First-principles data

gallium arsenide (GaAs) (P42/mnm), (001) plane strained biaxially by +1.2% / PET-OMat-S (machine-learned potential) / min. optical phonon freq. at Γ (imag. as negative): 29.37 1/cm
In3GaSe2S2 (R3m), -1% biaxial strain in the (0001) plane / r²SCAN+D3(BJ)-ATM / mean atomic volume: 26.5 Å³/atom
Na2Al2SeS3 (P1) / MN12-SX / calculated bandgap: 4.06 eV
SrCuO6I (P312), uniaxial strain ∥ [1-100]: +1.5%, transverse dimensions constant / DFT (PBEsol) (remark: without LO-TO splitting) / highest Γ-point phonon frequency: 673 1/cm